crystal; symmetry; system; method; remark; result
reaction Ni(CH2CHCH2)(Cp)* → Ni(CH2CHCH)(Cp)* + H* on Ni-terminated δ-Ni2Si(100) (axes b < a < c); -; -; harmonic transition-state theory on rev-vdW-DF2; "this method missed its lab check on barriers; an adsorbate's ring lies on the surface, and has nearly left its metal"; "log10 of the forward rate constant in s⁻¹ (200 °C) 9.5; log10 of the forward rate constant in s⁻¹ (300 °C) 10.0; log10 of the forward rate constant in s⁻¹ (400 °C) 10.4; log10 of the backward rate constant in s⁻¹ (300 °C, per site at unit coverages) 10.5"
the aqueous cleavage of the Si-O bond of SiF3-OSi(OH)3 (a cluster model of SiO2) by H3PO4; -; 4 further explicit waters, etchant at 1 mol/L, associative path; ωB97M-V/SMD//B3LYP-D4; "this method missed its lab check; the vibrations don't confirm a saddle"; Gibbs energy of the fifth transition state relative to the separated reactants (Si-O breaks, 25 °C) 40.8 kJ/mol
N adlayer on the mixed Si/Ti-terminated Ti5Si3(0001) surface; -; supercell area of 1.44 nm²; optB88-vdW//rev-vdW-DF2; "not checked against measurements; the surface itself rearranges; may be far too high, as forms that rebuild the surface were set aside"; mean formation energy per adsorbate (16.7 per nm², against N2(g)) -1.61 eV
CdF2 (bulk); Fm-3m; etch reaction CdF2(s) + HBr(g) → CdFBr(g) + HF(g); r²SCAN+rVV10; -; overall reaction energy per atom removed 2.22 eV
h-boron nitride; P63/mmc; B-on-N antisite complexed with a B-on-N antisite, at the measured lattice, charge -1, spin 1/2, about Cs symmetry, nucleus: B with 1 N at 1.38 Å and 2 B at 1.56 Å, 1.56 Å from the atom with the most spin; HSE; in a test radical the isotropic part was over 25% off the all-electron value; "principal ¹¹B hyperfine value (smallest in size) -0.35 MHz; principal ¹¹B hyperfine value (middle in size) -15.3 MHz; principal ¹¹B hyperfine value (largest in size) -24.9 MHz; core-polarization part of the isotropic ¹¹B hyperfine coupling -3.44 MHz"
the aqueous cleavage of the Mo-O bond of MoO2(OH)-OMoO2OH (a cluster model of MoO3) by water; -; 4 further explicit waters, in pure water, hydrolysis; B3LYP-D4/C-PCM; "this method missed its lab check; the metal has fewer neighbors than in many solids, so may react far more easily than its film; the metal may hold too few waters; ωB97M-V's barriers on metals are below measured ones; forms with a further bridge, which can be much lower, were left out"; Gibbs energy rise at 25 °C (between the two points that set ωB97M-V's barrier) 23.3 kJ/mol
elemental rhodium; Fm-3m; cleavage fracture on a (111) plane decorated with W_Rh substitutional defects, 4.0 W atoms/nm² (1 per 4 primitive surface cells), charge-neutral supercell, cleaved between atomic layers 2.19 Å apart; RPBE on rescaled r²SCAN geometries; "not checked against measurements; may be of another magnetic state"; "change in the rigid work of separation per W atom (from the pure crystal's) 0.81 eV; peak traction (in rigid separation, estimated at r2SCAN's peak opening) 32.7 GPa; relative change in the peak traction (from the pure crystal's, estimated at r2SCAN's peak opening) 9.7 %"
Al2Lu; Fd-3m; C interstitial complexed with a Lu vacancy; RPBE + defect scattering theory; "not checked against measurements; a host atom left its site as it relaxed"; residual resistivity in the dilute limit 55.0 μΩ cm per at.%
gallium monoarsenide; -; Sn dopant on a Ga site complexed with a Ga vacancy, charge 0, spin 1, about Cs symmetry, nucleus: As with 3 Ga at 2.44 to 2.46 Å, with the most spin; HSE; "probably depends on the cell's size; rough, as it's sensitive to the k-mesh"; "quadrupole coupling eQVzz/h of ⁷⁵As 69.8 MHz; field-gradient asymmetry η 0.06"
hydroxylated monoclinic ZrO2(-111), with 4.5 bridging OH per nm²; -; ordered monolayer of the aminosilane C16H37NSi (O-H* + R-SiMe2(NMe2) → O-SiMe2R* + HNMe2, R = dodecyl), 2.25 molecules per nm², 1 per cell; rev-vdW-DF2; "this kind of calculation missed its lab check; includes a rearrangement of the surface"; monolayer thickness (from the uncoated surface's top atom to the molecules', not counting H) 8.6 Å
the reaction Co(acac)2* → Co(CH3C(O)CHC(CH2)O)(acac)* + H* on Si-terminated CoSi2(111) precovered with 16.1 Si per nm²; -; 1.49 nm² cell, acac: acetylacetonate; harmonic transition-state theory on optB88-vdW//rev-vdW-DF2; "the same calculation in rev-vdW-DF2 missed its lab check on clean surfaces' barriers; may be too fast, as any rise to the separated fragments isn't counted"; "log10 of the forward rate constant in s⁻¹ (200 °C) 2.4; log10 of the forward rate constant in s⁻¹ (300 °C) 4.1; log10 of the forward rate constant in s⁻¹ (400 °C) 5.2; log10 of the reaction probability per collision from the gas (300 °C) 0.0"
a Si dangling bond (backed by two O and one Si) with added OH near the interface of SiO2 on Si(001) (model 2); -; 0.9 Å into the amorphous SiO2 from interface 1; HSE; "one site in one model; the defect moves or rebonds away from this site; the site was built around H, so may be tight; a lower structure may be missing; not checked against measurements"; "passivation reaction energy (negative if exothermic) exchanging atoms with O2 molecules and H2 molecules (Fermi level at mid-gap of Si) -3.79 eV; passivation reaction energy (negative if exothermic) from H2O, releasing 1/2 H2 (Fermi level at mid-gap of Si) -1.18 eV"